Calculated properties

## MnCdZn2O4 [Pm]
PBE results
crystal density: 5.481 g cm⁻³
average nearest-neighbor distance: 2.035 Å
unit-cell parameter a: 5.541 Å
cell parameter along the b axis: 3.377 Å
lattice constant c: 5.864 Å
lattice parameter β (conventional cell): 90.37 deg

## potassium tetrachloroplatinate (K2PtCl4) [#123]
r2SCAN results
crystal density: 3.376 g cm⁻³
average nearest-neighbor distance: 2.578 Å
unit-cell parameter a: 7.033 Å
lattice constant c: 4.128 Å
mean distance d<sub>avg</sub> of the 4 nearest atoms from the Pt site: 2.315 Å
observed: density 3.38 g/cm³, a = 6.99, c = 4.13 Å (K2PtCl4 type)

## NbZrCrN<sub>3</sub> [I4mm]
PBE results
remark: not the ground state
crystal density: 7.087 g cm⁻³
average nearest-neighbor distance: 2.087 Å
unit-cell parameter a: 3.145 Å
lattice constant c: 13.18 Å
mean distance d<sub>avg</sub> of the 6 nearest atoms from the Nb site: 2.221 Å

## Gd<sub>2</sub>CoTiO<sub>6</sub> [Fm-3m]
PBEsol results
crystal density: 7.955 g cm⁻³
average nearest-neighbor distance: 2.037 Å
unit-cell parameter a: 7.559 Å
mean distance d<sub>avg</sub> of the 12 nearest atoms from the Gd site: 2.673 Å

## NaSnNbBiO<sub>6</sub> [F-43m]
r2SCAN results
crystal density: 6.260 g cm⁻³
average nearest-neighbor distance: 2.185 Å
unit-cell parameter a: 8.304 Å
mean distance d<sub>avg</sub> of the 12 nearest atoms from the Sn site: 2.938 Å

## SnReS2Se2 [P3m1]
PBE+D3(BJ) results
crystal density: 7.044 g cm⁻³
average nearest-neighbor distance: 2.558 Å
unit-cell parameter a: 3.474 Å
lattice constant c: 23.78 Å
mean distance d<sub>avg</sub> of the 6 nearest atoms from the Sn site: 2.680 Å

## MgCu<sub>2</sub>O<sub>4</sub> [Fd-3m]
PBE results
crystal density: 4.790 g cm⁻³
average nearest-neighbor distance: 1.993 Å
unit-cell parameter a: 8.422 Å
min. NN distance for Cu: 2.017 Å

## In<sub>2</sub>AlN<sub>3</sub> [Immm]
r2SCAN results
crystal density: 7.325 g cm⁻³
average nearest-neighbor distance: 2.167 Å
unit-cell parameter a: 3.135 Å
cell parameter along the b axis: 4.529 Å
lattice constant c: 9.537 Å
mean distance d<sub>avg</sub> of the 6 nearest atoms from the In site: 2.290 Å

## ZrVN<sub>2</sub> [P-6m2]
PBE results
crystal density: 6.818 g cm⁻³
average nearest-neighbor distance: 2.152 Å
unit-cell parameter a: 2.985 Å
lattice constant c: 5.373 Å
mean distance d<sub>avg</sub> of the 6 nearest atoms from the V site: 2.117 Å

## YSc2Al2N5 [R-3m]
PBEsol results
crystal density: 4.724 g cm⁻³
average nearest-neighbor distance: 2.172 Å
unit-cell parameter a: 3.123 Å
lattice constant c: 37.80 Å
mean distance d<sub>avg</sub> of the 6 nearest atoms from the Al site: 2.122 Å

## La<sub>2</sub>BiAlO<sub>6</sub> [P4/mmm]
r2SCAN results
crystal density: 7.178 g cm⁻³
average nearest-neighbor distance: 2.122 Å
unit-cell parameter a: 4.179 Å
lattice constant c: 8.078 Å
mean distance d<sub>avg</sub> of the 6 nearest atoms from the Bi site: 2.151 Å

## cubic PbZrO3 [Pm-3m], started as Pmmm
PBE results
crystal density: 7.843 g cm⁻³
average nearest-neighbor distance: 2.266 Å
unit-cell parameter a: 4.186 Å
min. NN distance for Pb: 2.960 Å
observed: density 7.9826 g/cm³ (cubic perovskite, 520 K, X-ray density from lattice constant), a = 4.16 Å (cubic perovskite, paraelectric, 523 K)

## Ti<sub>2</sub>PtNiSi<sub>4</sub> [Pm]
PBE results
crystal density: 6.441 g cm⁻³
average nearest-neighbor distance: 2.410 Å
unit-cell parameter a: 5.415 Å
cell parameter along the b axis: 3.662 Å
lattice constant c: 6.005 Å
lattice parameter β (conventional cell): 90.60 deg

## CsCl-type rubidium chloride, +2.4% strain applied along the [110] axis
PBEsol results
crystal density: 3.379 g cm⁻³
average nearest-neighbor distance: 3.340 Å
shortest bond length from Cl to its first coordination sphere: 3.340 Å
maximum first-shell Cl–neighbour separation r<sub>max</sub>: 3.420 Å
average transverse strain: -0.624 %
observed: unstrained RbCl (phase not stated): density 2800 kg/m³ (cubic)

## ZrTiS4 [P-4m2]
PBEsol results
crystal density: 3.933 g cm⁻³
average nearest-neighbor distance: 2.472 Å
unit-cell parameter a: 4.271 Å
lattice constant c: 6.188 Å
mean distance d<sub>avg</sub> of the 2 nearest atoms from the S site: 2.472 Å

## Mn<sub>2</sub>PdZn [P4/mmm]
PBE results
remark: not the ground state
crystal density: 7.970 g cm⁻³
average nearest-neighbor distance: 2.661 Å
unit-cell parameter a: 3.103 Å
lattice constant c: 6.095 Å
mean distance d<sub>avg</sub> of the 14 nearest atoms from the Pd site: 2.860 Å